With DFT (r2SCAN), we obtain for CrBaF6 (space group R-3m, rhombohedral) (12 GPa) a spin polarisation near the Fermi level of 100 % and a largest spin moment on one atom of 1.754 μB.

With DFT (r2SCAN), we obtain for BiSnIn (space group F-43m, cubic) (remark: without LO-TO splitting) a highest zone-center phonon frequency of 86 cm-1.

Calculations on AgCu3Ba2O4 (space group C2/m, monoclinic) with DD-RSH-CAM+SOC yield a theoretical smallest direct gap of 3.659 eV.

Calculations on SnGaAgSe4 (space group I-4, tetragonal) with DFT (PBEsol) (remark: without LO-TO splitting) yield a highest zone-center phonon frequency of 242 cm-1.

With DFT (r2SCAN), we obtain for Sn3C5 (space group P-43m) a bulk modulus of 167 GPa.

Experiment gives B6Si (Pnnm) a band gap of 0.5 eV (approximate). With SCAN, we obtain for B6Si (space group R-3m, rhombohedral) a theoretical band gap of 0.00 eV.

Calculations on Zn2SSe (space group C2, monoclinic) with DFT (r2SCAN) yield a lattice constant a of 5.528 Å, a lattice constant b of 5.526 Å, a lattice constant c of 5.527 Å, a density of 4.756 g/cm³, a mean distance to the nearest neighbour of 2.373 Å and a mean distance from Se to its 4 nearest neighbours of 2.435 Å.

Calculations on Ga4InSb5 (space group Imm2, orthorhombic) with DFT (PBEsol) (remark: without LO-TO splitting) yield a highest zone-center phonon frequency of 216 cm-1.

With vdW-DF3-opt1, we obtain for Co2RbP2 (space group I4/mmm, tetragonal) a density of states within about 0.2 eV of the Fermi level of 0.457 states/eV per atom.

Calculations on HgPb4S2Se3 (space group R3m, rhombohedral) with hybrid DFT (HSE06) yield a theoretical smallest direct gap of 1.350 eV.

With DFT (PBEsol), we obtain for Zn2PBr (space group I-42d, tetragonal) (uniaxial strain ∥ [001]: -0.5%) an energy relative to the unstrained cell of 0.077 meV/atom and a uniaxial stress, positive in tension of -0.216 GPa.

Calculations on InHfSe2 (space group R-3m, rhombohedral) with OFR2 (remark: doubtful: it includes the strain energy of another functional's geometry) yield a formation energy of -1.00 eV/atom.